Calculated properties

Crystal	Case	Functional	Remark	Result
3.0×10²¹ cm⁻³ Be-doped SiC (polytype 4H, P63mc, C-site dopant fraction 6.25%)	dopants: neutral and periodic, site: quasi-cubic, neighbors: 4 Si, lattice: undoped r2SCAN, site symmetry: 3m, SOC: off	TASK on r²SCAN geometries	not checked against measurements; another form is close in energy, and other methods may prefer it; the valence band edge is ill-defined	calculated second-lowest minority-spin impurity band in the forbidden gap, mean energy relative to the valence band edge 1.06 eV; calculated E_bottom of the second-lowest minority-spin in-gap impurity band measured from the VBM 0.69 eV; calculated top of the second-lowest minority-spin impurity band in the gap above the valence band edge 2.49 eV; occupation fraction of the 2nd-lowest minority-spin gap-state band 81 %; on-site Be weight of the second-lowest spin-minority impurity band within the band gap 29 %; projection of the second-lowest minority-spin in-gap impurity band onto the atoms adjacent to Be 32 %
diamond (Fd-3m structure) in which indium substitutes for 1.56% of the carbon atoms (2.8×10²¹ impurities per cubic centimeter)	without spin-orbit coupling, periodic arrangement of neutral dopant atoms, undoped bulk r2SCAN cell dimensions	HSE06 on r²SCAN geometries	not checked against measurements; the valence band edge is ill-defined	calculated second-lowest minority-spin impurity band in the forbidden gap, mean energy relative to the valence band edge 1.25 eV; calculated E_bottom of the second-lowest minority-spin in-gap impurity band measured from the VBM 1.09 eV; calculated top of the second-lowest minority-spin impurity band in the gap above the valence band edge 1.54 eV; occupation fraction of the 2nd-lowest minority-spin gap-state band 52 %; on-site In weight of the second-lowest spin-minority impurity band within the band gap 26 %; projection of the second-lowest minority-spin in-gap impurity band onto the atoms adjacent to In 35 %
cubic BN (F-43m) doped with Si on 1.56% of the N sites (1.3×10²¹ cm⁻³)	ordered neutral dopants, r2SCAN lattice parameters of the pristine host, site symmetry 3m, spin-orbit coupling neglected	HSE06 on r²SCAN geometries	not checked against measurements; another form is close in energy, and other methods may prefer it	calculated second-lowest minority-spin impurity band in the forbidden gap, mean energy relative to the valence band edge 3.42 eV; calculated E_bottom of the second-lowest minority-spin in-gap impurity band measured from the VBM 3.15 eV; calculated top of the second-lowest minority-spin impurity band in the gap above the valence band edge 3.64 eV; occupation fraction of the 2nd-lowest minority-spin gap-state band 0.0 %; on-site Si weight of the second-lowest spin-minority impurity band within the band gap 28 %; projection of the second-lowest minority-spin in-gap impurity band onto the atoms adjacent to Si 34 %
InAlP2 (P-4m2) with 6.25% O substitution for P (1.4×10²¹ cm⁻³)	ordered-alloy model without spin-orbit coupling, periodic arrangement of neutral dopant atoms, undoped bulk r2SCAN cell dimensions	TASK on r²SCAN geometries	not checked against measurements	calculated second-lowest minority-spin impurity band in the forbidden gap, mean energy relative to the valence band edge 2.79 eV; calculated E_bottom of the second-lowest minority-spin in-gap impurity band measured from the VBM 2.46 eV; calculated top of the second-lowest minority-spin impurity band in the gap above the valence band edge 3.01 eV; occupation fraction of the 2nd-lowest minority-spin gap-state band 0.0 %; on-site O weight of the second-lowest spin-minority impurity band within the band gap 2 %; projection of the second-lowest minority-spin in-gap impurity band onto the atoms adjacent to O 44 %